Computed values

BEEF-vdW predicts that the (10-10) surface of URuGa (P-62m) (thickness t = 17.4 Å) (remark: doubtful) has a work function of 3.59 eV.
TM gives a (101)-oriented slab of Mg3AuAg2 (~9 Å slab cut parallel to the {310} planes of the cubic parent structure) a DOS within ~0.2 eV of EF of 0.369 states/eV per atom.